DFT results

InGaZnO₄ in a low-density amorphous state at 4.75 g/cm³, O atom (bonded to 1 In and 3 Zn; 2.96 Å from the defect) at interstitial H (charge -1; as a hydroxyl; nearest metals Zn at 2.4 Å, In at 2.5 Å, Zn at 2.5 Å, Zn at 2.9 Å and Ga at 3.1 Å)
functional: r2SCAN
remark: not checked against measurements; a learned potential made the glass; metals trap two of the electrons, and in HSE06 such forms are almost never as stable as charge +1; without the cell's charged background, about 0.2 eV higher per unit of positive charge; with the core hole its sign may differ
initial-state O 1s core-level binding energy shift relative to the O average in the defect-free film: -0.14 eV
initial-state O 1s core-level binding energy shift relative to the same atom in the defect-free structure: 0.09 eV